First-principles data

| crystal | symmetry | theory | remark | formation energy per atom [eV atom⁻¹] | measured |
|---|---|---|---|---|---|
| trigonal W2SSe3 | P3m1, #156 | DFT-PBEsol | doubtful: it includes the strain energy of another functional's geometry | -0.7 | - |
| monoclinic Nb3AsP2 | Cc, #9 | LAK | doubtful: it includes the strain energy of another functional's geometry | -0.9 | - |
| Ta3NiAl2C | Fd-3m | DFT-PBE | - | -0.6 | - |
| tetragonal barium lead oxide (Ba3Pb2O7) | I4/mmm, #139 | DFT (LDA) | doubtful: it includes the strain energy of another functional's geometry | -2.2 | - |
| rhombohedral yttrium scandium aluminum nitride (YSc3AlN5) | R3m, #160 | DFT-PBE | - | -1.6 | - |
| PbZnSeTe | R3m | r²SCAN+rVV10+SOC | - | -0.3 | - |
| rhombohedral Mn2TeSe | R-3m, #166 | DFT-PBEsol | doubtful | -0.1 | - |
| monoclinic Ga4In4P5As3 | Cm, #8 | MS2 | doubtful: it includes the strain energy of another functional's geometry | -0.3 | - |
| monoclinic PbSn2 intermetallic | P2, #3 | DFT (r2SCAN) | doubtful: it includes the strain energy of another functional's geometry | 0.1 | - |
| orthorhombic silver tantalate | Cmcm, #63 | DFT-PBE | - | -1.9 | - |
| rhombohedral Be7EuAu3 intermetallic | R-3c, #167 | PBE+U | - | 0.0 | - |
| h-magnesium oxide | P63/mmc, #194 | PBE+D3(BJ) | - | -2.6 | MgO (NaCl type, Fm-3m): formation enthalpy = -601.7 kJ/mol (298 K) |